Task: estimate the r2SCAN+rVV10 result for amorphous Hf51Zr29Y12Ti8 oxide (remark: a learned potential made the glass).
Answer: material density 7.40 g/cm³

Q: What does r2SCAN+rVV10 give for a-SiMgBON (25.7 at.% Si, 8.6 at.% Mg, 3 at.% B, 59.7 at.% O and 3.1 at.% N) (remark: a learned potential made the glass)?
A: The material density is 2.45 g/cm³.

Q: What does r2SCAN+rVV10 give for an amorphous solid of 69.1% In2O3, 14.1% SnO2, 16.7% ZnO by moles (remark: a learned potential made the glass)?
A: The material density is 6.79 g/cm³.

Q: What does a learned potential give for amorphous silicon lanthanum oxide (Si₀.₅₃La₀.₄₇O₁.₇₆₅)?
A: The mass density ρ_m is 4.396 g/cm³, the atomic number density is 67.521 atoms/nm³ and the coordination number averaged over all cations is 5.540.

Q: What does DFT-r2SCAN give for amorphous Co83B11Si6 (remark: a learned potential made the glass)?
A: The material density is 8.337 g/cm³, the mean coordination number (MCN) is 12.325, the mean nearest-neighbour bond distance is 2.444 Å and the formation energy relative to the pure elements is 0.024 eV/atom.

Task: estimate the r2SCAN+rVV10 result for a-Sb-S-Te-Se (24 at.% S, 24 at.% Te and 14 at.% Se, balance Sb) (remark: a learned potential made the glass).
Answer: material density 5.090 g/cm³, elastic modulus (E) 20.111 GPa, mean nearest-neighbour bond distance 2.685 Å and formation energy relative to the pure elements -0.127 eV/atom

Task: estimate the r2SCAN+rVV10 result for a-Te-Se-Sb (18 at.% Se and 8 at.% Sb, balance Te) (remark: a learned potential made the glass).
Answer: material density 5.648 g/cm³, elastic modulus (E) 19.647 GPa, mean coordination number (MCN) 2.323, mean nearest-neighbour bond distance 2.785 Å and formation energy relative to the pure elements 0.076 eV/atom

Q: What does DFT-r2SCAN give for W-Y amorphous alloy (47 at.% Y, balance W) (remark: a learned potential made the glass)?
A: The material density is 9.758 g/cm³, the mean coordination number (MCN) is 12.177, the mean nearest-neighbour bond distance is 3.197 Å and the formation energy relative to the pure elements is 0.398 eV/atom.

Task: estimate the a learned potential result for amorphous silicon aluminum strontium oxide (Si₀.₆₅Al₀.₃Sr₀.₀₅O₁.₈).
Answer: mass density ρ_m 2.455 g/cm³, atomic number density 69.540 atoms/nm³ and coordination number averaged over all cations 4.199

Q: What does r2SCAN+rVV10 give for amorphous Ge23Te44Se33 (remark: a learned potential made the glass)?
A: The material density is 4.93 g/cm³.

Q: What does r2SCAN+rVV10 give for amorphous In56Al23Sn14Zn7 oxide (remark: a learned potential made the glass)?
A: The material density is 6.115 g/cm³, the elastic modulus (E) is 116.563 GPa, the average number of nearest neighbors per cation is 5.375, the mean nearest-neighbour bond distance is 2.069 Å and the formation energy relative to the pure elements is -2.085 eV/atom.

Q: What does r2SCAN+rVV10 give for a-Se-Ge-Sb (38 at.% Ge and 19 at.% Sb, balance Se) (remark: a learned potential made the glass)?
A: The material density is 5.04 g/cm³.